Computed values

## LaScNi2Ga2 [P-3m1]
DFT-PBEsol results
bulk modulus: 95 GPa

## AlLiCs$_{2}$Cl$_{6}$ [P$\bar{3}$m1]
PET-OMat-S (machine-learned potential) results
bulk modulus: 12 GPa

## RhRu$_{2}$YB$_{2}$ [Cmmm]
PET-OMat-S (machine-learned potential) results
bulk modulus: 211 GPa

## NbCo$_{2}$Si$_{3}$ [P$\bar{4}$m2]
DFT-HSE06 results
bulk modulus: 198 GPa

## InTi$_{4}$GeN$_{2}$ [P$\bar{6}$m2]
DFT-PBEsol results
bulk modulus: 166 GPa

## CaSrGe [F$\bar{4}$3m]
PET-OMat-S (machine-learned potential) results
bulk modulus: 31 GPa

## WScO$_{4}$ [Cmmm]
DFT-PBEsol results
bulk modulus: 214 GPa

## Sn$_{2}$CaSr$_{3}$O$_{8}$ [Pm]
rigid-ion Morse (force field) results
bulk modulus: 107 GPa

## IrNbSi [F$\bar{4}$3m]
DFT-PBEsol results
bulk modulus: 221 GPa

## W2Rh [Fd-3m]
DFT-HSE06 results
bulk modulus: 265 GPa

## Nb$_{6}$AgNaO$_{16}$ [C2]
MACE-MPA-0+D3(BJ) (machine-learned potential) results
bulk modulus: 105 GPa

## IrRuSrS$_{6}$ [P312]
DFT-PBEsol results
bulk modulus: 64 GPa

## Ta4CuAg3Al4 [P2/m]
MACE-MPA-0 (machine-learned potential) results
bulk modulus: 163 GPa

## AlMoN$_{2}$ [P3m1]
DFT-PBEsol results
bulk modulus: 226 GPa

## Fr2AgBiBr6 [Fm-3m]
DFT-PBEsol results
bulk modulus: 27 GPa

## Co2Sn3Si [Pn-3m]
DFT (LDA) results
bulk modulus: 125 GPa

## Ga$_{2}$Cu$_{3}$ScO$_{6}$ [P$\bar{3}$m1]
DFT-PBEsol results
bulk modulus: 158 GPa

## Zr3AgZn2 [P4/mmm]
DFT-PBEsol results
bulk modulus: 113 GPa

## MgBe$_{5}$S$_{4}$Te$_{2}$ [P3m1]
DFT-PBEsol results
bulk modulus: 72 GPa

## AgRh$_{2}$Ca$_{2}$ [Immm]
PET-OMAD-S (machine-learned potential) results
bulk modulus: 83 GPa

## CrTi2SiC4 [P3m1]
DFT-PBEsol results
bulk modulus: 186 GPa

## V3IrRh2 [C2/m]
DFT-PBEsol results
bulk modulus: 272 GPa

## Ru5Pt [P-6m2]
DFT-PBEsol results
bulk modulus: 333 GPa

## rock-salt BaO
DFT (LDA) results
bulk modulus: 86 GPa
experimental value: bulk modulus = 66.2 GPa (6-coordinated)

## AlPSSe$_{3}$ [P1]
PET-OMAD-S (machine-learned potential) results
bulk modulus: 24 GPa

## NiMoTi$_{2}$ [P4/mmm]
PET-OMAD-S (machine-learned potential) results
bulk modulus: 161 GPa

## ZnCdCaO$_{3}$ [P2$_{1}$/m]
DFT-PBEsol results
bulk modulus: 141 GPa

## IrLa$_{2}$Ca [R3m]
PET-OMat-S (machine-learned potential) results
bulk modulus: 24 GPa

## AuSr$_{2}$Sb [Amm2]
GAM results
remark: doubtful: it relaxed to a cell whose proportions differ from the given one's by over 8%
bulk modulus: 28 GPa

## Pb$_{2}$SrTl$_{2}$Se$_{4}$ [C2/m]
SevenNet-l3i5 (machine-learned potential) results
remark: doubtful: it relaxed to a cell whose proportions differ from the given one's by over 8%
bulk modulus: 19 GPa

## ordered GaI$_{0.5}$Br$_{1.5}$ [Cm]
r²SCAN+D3(BJ) results
bulk modulus: 11 GPa

## Ga$_{4}$Ge$_{4}$TeS$_{3}$ [Pm]
r²SCAN+rVV10 results
bulk modulus: 36 GPa